Computed values

LDA gives thortveitite (Sc2Si2O7) (C2/m) (-1.5% biaxial strain in the (100) plane) an energy relative to the unstrained cell of 4.102 meV/atom and a mean in-plane stress, positive in tension of -3.613 GPa.
LDA predicts that SnGeS₄ (I-4) (biaxial ε∥ = +4.5%, (100) plane) has an energy relative to the unstrained cell of 14.10 meV/atom and a mean in-plane stress, positive in tension of 2.053 GPa.
r2SCAN predicts that cadmoselite (cadmium(II) selenide) (ε_[1-100] = +2%, uniaxial) has an energy relative to the unstrained cell of 1.400 meV/atom and a uniaxial stress, positive in tension of 0.870 GPa.
Stillinger-Weber (force field) predicts that Zn₆SeSTe₄ (I222) (biaxial ε∥ = -1.6%, (010) plane) (remark: doubtful: it relaxed to a cell whose proportions differ from the given one's by over 8%) has an energy relative to the unstrained cell of 3.844 meV/atom and a mean in-plane stress, positive in tension of -1.636 GPa.
PET-OMAD-S (machine-learned potential) predicts that ScZrRhCu (F-43m) (+0.75% biaxial strain in the (001) plane) has an energy relative to the unstrained cell of 0.777 meV/atom and a mean in-plane stress, positive in tension of 1.025 GPa.
PET-OMat-S (machine-learned potential) gives CdAl₂SeTe₃ (P1) (ε_[010] = +1.5%, uniaxial) an energy relative to the unstrained cell of 0.585 meV/atom and a uniaxial stress, positive in tension of 0.405 GPa.
vdW-DF2 gives Si₇C (Pmm2) (ε_[100] = -2.4%, uniaxial) an energy relative to the unstrained cell of 5.968 meV/atom and a uniaxial stress, positive in tension of -4.270 GPa.
LDA gives Cd₂Hg₂ZnSe₅ (Cm) (biaxial ε∥ = +0.75%, (001) plane) an energy relative to the unstrained cell of 0.516 meV/atom and a mean in-plane stress, positive in tension of 0.407 GPa.